Calculated properties

DFT (PBEsol) predicts that a silicon-for-germanium substitution (Si_Ge) in orthorhombic Cu2ZnGeS2Te2 in Fmm2, no. 42 (1 in 4) has a D(E) averaged from about 0.4 eV below to about 0.4 eV above EF of 0.150 states/eV per atom. hybrid DFT (HSE06) predicts that Li8NbO6 in R-3 (remark: doubtful: a missing or small moment may come from starting with too little spin, or none) has a D(E) averaged from about 0.4 eV below to about 0.4 eV above EF of 0.296 states/eV per atom. DFT (PBEsol) gives a neutral P interstitial in Sc8P3Te3S in R-3m (30-atom cell) a D(E) averaged from about 0.4 eV below to about 0.4 eV above EF of 0.464 states/eV per atom. hybrid DFT (HSE06) predicts that cubic TaFeCo4 in F-43m, no. 216 has a D(E) averaged from about 0.4 eV below to about 0.4 eV above EF of 0.375 states/eV per atom, a spin polarisation of the electronic states near the Fermi level of 0.53 % and a maximum atom-resolved spin moment of 3.355 Bohr magnetons. hybrid DFT (HSE06) gives a tantalum-for-titanium substitution (Ta_Ti) (15-fold site) in orthorhombic Ti3Pt2Si3 in Cmcm, no. 63 (1 in 18) a D(E) averaged from about 0.4 eV below to about 0.4 eV above EF of 0.395 states/eV per atom. DFT (PBEsol) gives a cadmium-for-zinc substitution (Cd_Zn) (4-fold site) in orthorhombic Ca2Zn3GaGe4 in C222, no. 21 (1 in 9) (remark: doubtful: it relaxed to a cell whose proportions differ from the given one's by over 8%) a D(E) averaged from about 0.4 eV below to about 0.4 eV above EF of 0.244 states/eV per atom. MS-PBEl predicts that C49 TiSi2 in Cmcm has a D(E) averaged from about 0.4 eV below to about 0.4 eV above EF of 0.269 states/eV per atom. DFT (PBEsol) predicts that a beryllium-for-gold substitution (Be_Au) in A15 Ta3Au in Pm-3n, no. 223 (1 in 8) has a D(E) averaged from about 0.4 eV below to about 0.4 eV above EF of 1.006 states/eV per atom. r²SCAN+rVV10 gives hexagonal Ti5Co3 in P6_3/mcm, no. 193 a D(E) averaged from about 0.4 eV below to about 0.4 eV above EF of 1.050 states/eV per atom. hybrid DFT (HSE06) predicts that a rhenium-for-titanium substitution (Re_Ti) in A15 Ti3Pt (1 in 24) has a D(E) averaged from about 0.4 eV below to about 0.4 eV above EF of 0.764 states/eV per atom. optB88-vdW predicts that an antimony-for-silicon substitution (Sb_Si) (site 5 of 5) in tetragonal VMo4Si10 in I4/mmm, no. 139 (10% Sb) has a D(E) averaged from about 0.4 eV below to about 0.4 eV above EF of 0.200 states/eV per atom. DFT (PBEsol) gives a palladium-for-nickel substitution (Pd_Ni) (next to 8 Au and 4 Ni) in orthorhombic Ni3Au5 in Cmmm, no. 65 (1 in 12) a D(E) averaged from about 0.4 eV below to about 0.4 eV above EF of 1.341 states/eV per atom, a spin polarisation of the electronic states near the Fermi level of -14.90 % and a maximum atom-resolved spin moment of 0.185 Bohr magnetons. DFT (r2SCAN) predicts that a neutral niobium vacancy defect (Vac_Nb) (site 2 of 3) in trigonal Nb10Ge7 in P-31m, no. 162 (34-atom cell) has a D(E) averaged from about 0.4 eV below to about 0.4 eV above EF of 0.518 states/eV per atom. DFT (PBEsol) gives a sodium-for-palladium substitution (Na_Pd) in L12 FePd3 (1 in 24) a D(E) averaged from about 0.4 eV below to about 0.4 eV above EF of 1.009 states/eV per atom, a spin polarisation of the electronic states near the Fermi level of -54.70 %, a net spin magnetization integrated over the cell of 32.82 Bohr magnetons and a maximum atom-resolved spin moment of 3.293 Bohr magnetons. vdW-DF-cx predicts that Sc4HfN5 in Immm has a D(E) averaged from about 0.4 eV below to about 0.4 eV above EF of 0.141 states/eV per atom. DFT (r2SCAN) gives orthorhombic FeSc2SiGe in Imm2, no. 44 a D(E) averaged from about 0.4 eV below to about 0.4 eV above EF of 0.614 states/eV per atom and a ΔE_mix vs. Immm FeSc2Si2 and Immm FeSc2Ge2 of 32.56 meV per atom. DFT (r2SCAN) gives ZrTa7Co2Ni2 in Cmm2 a D(E) averaged from about 0.4 eV below to about 0.4 eV above EF of 0.866 states/eV per atom and a ΔE_mix vs. Cmme Ta4CoNi and Cmme Zr4CoNi of 10.81 meV per atom. DFT (PBEsol) gives rhombohedral LaY3Ni14 in R3m, no. 160 a D(E) averaged from about 0.4 eV below to about 0.4 eV above EF of 1.009 states/eV per atom, a spin polarisation of the electronic states near the Fermi level of -15.15 %, a maximum atom-resolved spin moment of 0.293 Bohr magnetons and a ΔE_mix vs. R-3m Y2Ni7 and R-3m La2Ni7 of 8.125 meV per atom. DFT (PBEsol) gives a gold-for-magnesium substitution (Au_Mg) (site 2 of 3) in tetragonal Mg6LaCu2 in P4/mmm, no. 123 (1 in 24) a D(E) averaged from about 0.4 eV below to about 0.4 eV above EF of 0.547 states/eV per atom. DFT (LDA) gives orthorhombic Ta3W13 in Amm2, no. 38 a D(E) averaged from about 0.4 eV below to about 0.4 eV above EF of 0.418 states/eV per atom. DFT (LDA) predicts that rhombohedral Pt3NiSe8 in R-3m, no. 166 has a D(E) averaged from about 0.4 eV below to about 0.4 eV above EF of 0.247 states/eV per atom. hybrid DFT (HSE06) predicts that a cadmium-for-gold substitution (Cd_Au) (next to 4 Au, 6 Pd and 2 Sc) in monoclinic Sc2Pd5Au5 in C2/m, no. 12 (1 in 15) has a D(E) averaged from about 0.4 eV below to about 0.4 eV above EF of 0.251 states/eV per atom. optPBE-vdW gives tetragonal Zr3Pt5 in P4/mmm, no. 123 a D(E) averaged from about 0.4 eV below to about 0.4 eV above EF of 0.472 states/eV per atom. r²SCAN+rVV10 gives a lead-for-molybdenum substitution (Pb_Mo) in tetragonal MoPd6Al in P4/mmm, no. 123 (1 in 4) a D(E) averaged from about 0.4 eV below to about 0.4 eV above EF of 0.498 states/eV per atom, a spin polarisation of the electronic states near the Fermi level of 28.42 %, a net spin magnetization integrated over the cell of 3.083 Bohr magnetons and a maximum atom-resolved spin moment of 1.140 Bohr magnetons. r²SCAN+SOC predicts that Hf2RuRh in Fm-3m has a D(E) averaged from about 0.4 eV below to about 0.4 eV above EF of 0.700 states/eV per atom. hybrid DFT (HSE06) predicts that neutral interstitial titanium (Ti_i) in hexagonal Ti6CuAl in P-6m2, no. 187 (24-atom cell) has a D(E) averaged from about 0.4 eV below to about 0.4 eV above EF of 0.732 states/eV per atom. mTASK gives an iridium-for-platinum substitution (Ir_Pt) (site 3 of 3) in rhombohedral Th3Pt4 in R-3, no. 148 (12.5% Ir) a D(E) averaged from about 0.4 eV below to about 0.4 eV above EF of 0.549 states/eV per atom. DFT (LDA) predicts that a gallium-for-silicon substitution (Ga_Si) (6-fold site) in trigonal Sc3Si5 in P31m, no. 157 (1 in 15) has a D(E) averaged from about 0.4 eV below to about 0.4 eV above EF of 0.351 states/eV per atom. HSE06+D3(BJ) predicts that Ta2NbMoSe8 in Imm2 has a D(E) averaged from about 0.4 eV below to about 0.4 eV above EF of 0.458 states/eV per atom. SG4 predicts that an aluminum-for-gallium substitution (Al_Ga) in tetragonal Ca3Pt4Ga4 in I-42m, no. 121 (1 in 12) has a D(E) averaged from about 0.4 eV below to about 0.4 eV above EF of 0.334 states/eV per atom. AM05 predicts that a neutral lanthanum vacancy defect (Vac_La) in trigonal Mg6La2Si3 in P31m, no. 157 (66-atom cell) has a D(E) averaged from about 0.4 eV below to about 0.4 eV above EF of 0.319 states/eV per atom. DFT (r2SCAN) gives orthorhombic Ta12RhAuSb2 in Pmm2, no. 25 a D(E) averaged from about 0.4 eV below to about 0.4 eV above EF of 0.761 states/eV per atom and a ΔE_mix vs. P-4m2 Ta6RhSb and P-4m2 Ta6AuSb of -2.664 meV per atom.